Formula & Space group & Method & Result \\
\hline
Cu$_2$Ga$_8$Ir & C2/m, #12 & DFT-r2SCAN & avg. Bader vol. (Ir) 22.1 Å3; avg. Bader vol. (Cu) 14.4 Å3; avg. Bader vol. (Ga) 15.9 Å3 \\
PbTe & I4/mmm, #139 & r2SCAN+rVV10 & avg. Bader vol. (Pb) 30.6 Å3; avg. Bader vol. (Te) 42.2 Å3 \\
GaRhSc$_2$ & P4/mmm, #123 & DFT-r2SCAN & avg. Bader vol. (Sc) 11.0 Å3; avg. Bader vol. (Rh) 24.7 Å3; avg. Bader vol. (Ga) 23.9 Å3 \\
NiPd & Cmcm & DFT-r2SCAN & avg. Bader vol. (Pd) 15.0 Å3 \\
MnPd$_{14}$Sb & P4/mmm, #123 & DFT-r2SCAN & avg. Bader vol. (Mn) 10.9 Å3; avg. Bader vol. (Pd) 15.4 Å3; avg. Bader vol. (Sb) 16.0 Å3 \\
Zr4RuRh3 & I4/mmm & DFT-r2SCAN & avg. Bader vol. (Zr) 13.4 Å3; avg. Bader vol. (Ru) 21.8 Å3; avg. Bader vol. (Rh) 21.7 Å3 \\
C$_7$H$_{11}$N$_3$O$_4$ & P2$_1$, #4 & r2SCAN+rVV10 & avg. Bader vol. (C) 7.2 Å3; avg. Bader vol. (H) 6.0 Å3; avg. Bader vol. (O) 15.2 Å3; avg. Bader vol. (N) 15.1 Å3 \\
F$_8$NaSr$_2$Y & I$\bar{4}$m2, #119 & DFT-r2SCAN & avg. Bader vol. (Na) 8.6 Å3; avg. Bader vol. (Sr) 16.0 Å3; avg. Bader vol. (Y) 12.1 Å3; avg. Bader vol. (F) 15.3 Å3 \\
AuCNTi$_3$ & P$\bar{3}$m1, #164 & DFT-r2SCAN & avg. Bader vol. (Ti) 8.8 Å3; avg. Bader vol. (Au) 23.5 Å3; avg. Bader vol. (C) 12.7 Å3; avg. Bader vol. (N) 11.5 Å3 \\
Y2NiSb2 & P63/mmc & DFT-r2SCAN & avg. Bader vol. (Y) 16.4 Å3; avg. Bader vol. (Ni) 17.5 Å3; avg. Bader vol. (Sb) 36.0 Å3 \\
HfPd9Cu2 & P4/mmm & DFT-r2SCAN & avg. Bader vol. (Hf) 12.0 Å3; avg. Bader vol. (Pd) 15.8 Å3; avg. Bader vol. (Cu) 11.5 Å3 \\
C$_6$H$_7$Br$_2$NO & P2$_1$/c, #14 & r2SCAN+rVV10 & avg. Bader vol. (C) 8.5 Å3; avg. Bader vol. (H) 5.9 Å3; avg. Bader vol. (O) 17.3 Å3; avg. Bader vol. (N) 21.8 Å3; avg. Bader vol. (Br) 34.1 Å3 \\
Mg2RhZn6 & P-3m1 & DFT-r2SCAN & avg. Bader vol. (Mg) 6.5 Å3; avg. Bader vol. (Rh) 26.8 Å3; avg. Bader vol. (Zn) 17.3 Å3 \\
1T-CoTe$_2$ & - & r2SCAN+rVV10 & avg. Bader vol. (Co) 12.1 Å3; avg. Bader vol. (Te) 27.7 Å3 \\
δ-NW & - & DFT-r2SCAN & avg. Bader vol. (W) 11.3 Å3; avg. Bader vol. (N) 9.0 Å3 \\
Cl$_6$CrNa$_3$ & P$\bar{3}$1c, #163 & r2SCAN+U & avg. Bader vol. (Na) 9.4 Å3; avg. Bader vol. (Cr) 9.2 Å3; avg. Bader vol. (Cl) 33.2 Å3 \\
Mn$_3$NiO$_8$ & R$\bar{3}$m, #166 & r2SCAN+U & avg. Bader vol. (Ni) 6.7 Å3; avg. Bader vol. (Mn) 6.8 Å3; avg. Bader vol. (O) 12.7 Å3 \\
C$_{12}$H$_{10}$N$_2$O$_4$S & P$\bar{1}$, #2 & r2SCAN+rVV10 & avg. Bader vol. (C) 10.6 Å3; avg. Bader vol. (H) 5.9 Å3; avg. Bader vol. (O) 17.7 Å3; avg. Bader vol. (N) 10.3 Å3; avg. Bader vol. (S) 5.7 Å3 \\
NaO$_6$RuY$_2$ & P2$_1$/c, #14 & DFT-r2SCAN & avg. Bader vol. (Na) 7.0 Å3; avg. Bader vol. (Y) 12.5 Å3; avg. Bader vol. (Ru) 9.6 Å3; avg. Bader vol. (O) 13.3 Å3 \\
Ga$_4$Ge$_2$Yb & I4cm, #108 & DFT-r2SCAN & avg. Bader vol. (Yb) 16.9 Å3; avg. Bader vol. (Ga) 19.6 Å3; avg. Bader vol. (Ge) 21.4 Å3 \\
La$_4$NSn$_2$ & P2$_1$/m, #11 & DFT-r2SCAN & avg. Bader vol. (La) 27.0 Å3; avg. Bader vol. (Sn) 48.6 Å3; avg. Bader vol. (N) 16.1 Å3 \\
YCu4 & I4/mmm & DFT-r2SCAN & avg. Bader vol. (Y) 14.4 Å3; avg. Bader vol. (Cu) 15.4 Å3 \\
Ca5Ni2Sb & I4/mcm & DFT-r2SCAN & avg. Bader vol. (Ca) 17.0 Å3; avg. Bader vol. (Ni) 36.8 Å3; avg. Bader vol. (Sb) 57.8 Å3 \\
CaRhBi2 & P4/nmm & r2SCAN+rVV10 & avg. Bader vol. (Ca) 14.3 Å3; avg. Bader vol. (Rh) 21.6 Å3; avg. Bader vol. (Bi) 32.7 Å3 \\
Cu$_3$Y$_2$Zn & Cm, #8 & DFT-r2SCAN & avg. Bader vol. (Y) 16.0 Å3; avg. Bader vol. (Cu) 19.1 Å3; avg. Bader vol. (Zn) 19.1 Å3 \\
Ni$_2$Sn$_4$Y$_3$ & C2/m, #12 & DFT-r2SCAN & avg. Bader vol. (Y) 17.1 Å3; avg. Bader vol. (Ni) 19.6 Å3; avg. Bader vol. (Sn) 30.0 Å3 \\
C$_{10}$H$_6$CoN$_6$NaO$_8$ & P$\bar{1}$, #2 & r2SCAN+rVV10 & avg. Bader vol. (Na) 8.5 Å3; avg. Bader vol. (Co) 7.3 Å3; avg. Bader vol. (C) 8.2 Å3; avg. Bader vol. (O) 15.7 Å3; avg. Bader vol. (N) 11.4 Å3; avg. Bader vol. (H) 5.4 Å3 \\
FeRuSnTi & F$\bar{4}$3m, #216 & DFT-r2SCAN & avg. Bader vol. (Ti) 9.6 Å3; avg. Bader vol. (Fe) 13.7 Å3; avg. Bader vol. (Ru) 18.8 Å3; avg. Bader vol. (Sn) 16.4 Å3 \\
NbNi2Te2Se & P21/m & r2SCAN+rVV10 & avg. Bader vol. (Ni) 12.6 Å3; avg. Bader vol. (Nb) 13.9 Å3; avg. Bader vol. (Te) 31.6 Å3; avg. Bader vol. (Se) 26.7 Å3 \\
La$_2$P$_3$Sc & P$\bar{3}$m1, #164 & DFT-r2SCAN & avg. Bader vol. (La) 21.8 Å3; avg. Bader vol. (Sc) 11.6 Å3; avg. Bader vol. (P) 31.1 Å3 \\
NiO$_5$Se$_2$ & C2/c, #15 & r2SCAN+U+rVV10 & avg. Bader vol. (Ni) 9.6 Å3; avg. Bader vol. (Se) 14.0 Å3; avg. Bader vol. (O) 13.2 Å3 \\
Al$_6$B$_8$O$_{24}$YYb & R32, #155 & DFT-r2SCAN & avg. Bader vol. (Yb) 12.3 Å3; avg. Bader vol. (Y) 12.4 Å3; avg. Bader vol. (Al) 3.2 Å3; avg. Bader vol. (B) 1.4 Å3; avg. Bader vol. (O) 12.6 Å3 \\